clean Pt(111) surface, Cl atom (bonded to 3 Pt of the surface) of the adsorbed product of the step TaCl5 → TaCl4* + Cl*, 0.94 nm⁻² coverage by PBEsol ΔSCF on r2SCAN+rVV10 geometries (remark: not checked against measurements; the program warned about the relaxation's electronic state; the product may have lower forms) → ΔEB(Cl 2p3/2) + Φ(adsorbate-free surface), relative to the average over 5 Cl bonded to Ta in gaseous TaCl5 -1.59 eV
α-cristobalite SiO2(101) with 4.9 OCH3 per nm², Cl atom (in Cl3Si; bonded to Si; one of 3 alike) of reacted SiCl4 (split into Cl3Si (on O) and CH3Cl (with CH3 from the slab, with no bond to the surface)), coverage 0.61 per nm² by PBEsol ΔSCF on r2SCAN+rVV10 geometries (remark: not checked against measurements; other products may be lower) → ΔBE(Cl 2p3/2) vs. Cl bonded to Si in SiCl4(g) -1.42 eV
(110) surface of tungsten with a 2×1 superstructure of oxygen in threefold hollows at half-monolayer coverage, Cl atom (in Cl3Ti; bonded to Ti, and to W of the surface) of the adsorbed product of the step TiCl4 → TiCl3* + Cl*, 0.88 nm⁻² coverage by PBEsol ΔSCF on r2SCAN+rVV10 geometries (remark: not checked against measurements; the product may have lower forms) → Cl 2p3/2 binding energy shift relative to Cl bonded to Ti in gas-phase TiCl4 (work function of the adsorbate-free surface added) -1.90 eV
pristine (001) facet of m-HfO2, Cl atom (bonded to Al, and to 2 Hf of the surface; Cl-Al 2.39 Å, Cl-surface Hf 2.53 to 2.80 Å) of intact adsorbed AlCl3, 0.95 nm⁻² coverage by PBEsol ΔSCF on r2SCAN+rVV10 geometries (remark: not checked against measurements; the surface is metastable, as it has a lower form; at best metastable, as a reacted form is lower) → ΔBE(Cl 2p3/2) vs. Cl bonded to Al in AlCl3(g) -1.65 eV
α-Al2O3(1-102) after hydroxylation, with 4.1 OH/nm² in terminal and 4.1 OH/nm² in bridging positions, Cl atom (bonded to Hf; accepting an H bond from O; one of 2 alike) of intact adsorbed HfCl4, 0.82 nm⁻² coverage by PBEsol ΔSCF on r2SCAN+rVV10 geometries (remark: not checked against measurements; a bond of the surface opens) → ΔBE(Cl 2p3/2) vs. Cl bonded to Hf in HfCl4(g) -3.25 eV
bare C54-TiSi2(001), Cl atom (in Cl2MoO; bonded to Mo, and to Ti of the surface; Cl-Mo 2.41 Å, Cl-surface Ti 2.46 Å) of reacted MoOCl4 (split into Cl2Mo (on Si and Ti), O (on Si and Ti) and 2 × Cl (on Ti)), coverage 0.64 per nm² by RPBE ΔSCF on r2SCAN+rVV10 geometries (remark: not checked against measurements; the thin slab distorts; the surface is metastable, as it has a lower form; other products may be lower) → Cl 2p3/2 binding energy shift relative to Cl bonded to Mo in gas-phase MoOCl4 (work function of the adsorbate-free surface added) -3.04 eV
clean TiN(100) surface, Cl atom (bonded to Si, and to Ti of the surface; one of 2 alike) of intact adsorbed SiMe2Cl2, 0.86 nm⁻² coverage by r2SCAN ΔSCF on r2SCAN+rVV10 geometries (remark: not checked against measurements; partly dissociated, with a bond stretched by over 18%; at best metastable, as a reacted form is lower) → core-level Cl 2p3/2 binding-energy shift (relative to Cl bonded to Si in gaseous SiMe2Cl2, after adding the adsorbate-free surface's work function) -3.79 eV, initial-state part of the Cl 2p3/2 shift (relative to Cl bonded to Si in gaseous SiMe2Cl2, after adding the adsorbate-free surface's work function) -1.41 eV, final-state (screening) part of the Cl 2p3/2 shift (relative to Cl bonded to Si in gaseous SiMe2Cl2, after adding the adsorbate-free surface's work function) -2.38 eV
bare Ir(111), Cl atom (in Cl4Ta; bonded to Ta) of the adsorbed product of the step TaCl5 → TaCl4* + Cl*, coverage 0.98 per nm² by r2SCAN ΔSCF on r2SCAN+rVV10 geometries (remark: not checked against measurements; the product may have lower forms) → ΔEB(Cl 2p3/2) + Φ(adsorbate-free surface), relative to the average over 5 Cl bonded to Ta in gaseous TaCl5 -1.93 eV, initial-state part of the Cl 2p3/2 shift (relative to Cl bonded to Ta in gaseous TaCl5, a mean over 5 such atoms, after adding the adsorbate-free surface's work function) 0.03 eV, final-state (screening) part of the Cl 2p3/2 shift (relative to Cl bonded to Ta in gaseous TaCl5, a mean over 5 such atoms, after adding the adsorbate-free surface's work function) -1.96 eV